{"compound": "S in place of one Ru atom 4.2 Å below the Ru/Si-terminated CsCl-type RuSi(110) surface", "method": "BEEF-vdW on rescaled rev-vdW-DF2 geometries", "remark": "the same calculation in rev-vdW-DF2 missed its lab check on pure metals", "substitution energy of S for Ru (S referenced to gas-phase H₂S minus H₂, Ru to solid Ru) [eV]": 4.38}